Computed values

At the DFT-r2SCAN level, Ho₁₀Pb₄C₃ (I4/mmm, No. 139) shows an atomic volume of 24.2 Å³ per atom. At the DFT-HSE06 level, CdInSbTe (Pmn2₁, No. 31) (temperature: 300) shows a κL along the highest-κL direction (BTE, HSE06, 300 K) of 6.06 W m⁻¹ K⁻¹, an isotropic average of κl at 300 K in the absence of isotopic disorder (HSE06 Boltzmann transport calculation) of 5.68 W m⁻¹ K⁻¹, a HSE06-BTE ratio of four-phonon to total scattering for heat-conducting modes at T = 300 K of 16.8 %, a HSE06 BTE mean free path Λ50 at 50% thermal conductivity accumulation at 300 K of 185.6 nm, a κL along a at 300 K (HSE06, BTE) of 6.06 W m⁻¹ K⁻¹ and a lattice thermal conductivity along the b axis at 300 K from the Boltzmann transport equation with HSE06 of 5.09 W m⁻¹ K⁻¹. According to DFT-r2SCAN, Sr₂Pt₈P (Amm2, No. 38) has a modulus of rigidity of 62 GPa and a Young's modulus E of 163 GPa. In experiments on LiCl (Fm-3m), the bulk modulus is 31.68 GPa (rock salt, 295 K, adiabatic, ultrasonic pulse). According to DFT-r2SCAN, B1 lithium chloride has a bulk elastic modulus of 35 GPa. At the DD-RSH-CAM with spin-orbit coupling level, RbNaTa₂O₆ (Fm3̄m, No. 225) shows a calculated Eg^dir − Eg (DD-RSH-CAM) of 0.00 eV. According to r2SCAN+U, LiMnTiO₄ (Imma, No. 74) has a bulk elastic modulus of 125 GPa. At the DFT-PBEsol level, OsSn (P2₁3, No. 198) (temperature: 300) shows a lattice thermal conductivity κl parallel to c at T = 300 K from Boltzmann transport calculations with the PBEsol functional of 2.49 W m⁻¹ K⁻¹. At the DFT-r2SCAN level, a (100) slab of MnIrSi (Pnma, No. 62) shows a surface energy γ of 1.92 J m⁻².